Simulation summary

SiO₂(101) (α-cristobalite) with a surface hydroxyl density of 4.9 nm⁻² in the form of single silanols, etch step (*O)SiF3 + HF(g) + NH3(g) → *OH + NH3(g) + SiF4(g) (HF breaking the last Si-O back bond, with NH3 as the proton's relay; once the site has reacted with 2 HF), 1.63 nm² cell / ωB97M-V//r²SCAN+rVV10 with a CCSD(T) cluster correction (remark: not checked against measurements; a proton is already shared or passed in the adsorbed state) / co-adsorption energy of both molecules before reaction (negative if bound): -1.59 eV